Calculated properties

the reaction CHCHCH* → C2H2* + CH* on Ir(100) by rev-vdW-DF2 (remark: not checked against measurements) => reaction energy (each species adsorbed separately) -0.63 eV
reaction Rh(acac)(cod)* → Rh(CH3C(O)CHC(CH2)O)(cod)* + H* on Rh(100), acac: acetylacetonate, cod: 1,5-cyclooctadiene by optB88-vdW//rev-vdW-DF2 (remark: this method puts whole depositions too far uphill; a bond is so stretched that an adsorbate may be little more than its pieces) => reaction energy (each species adsorbed separately) -0.28 eV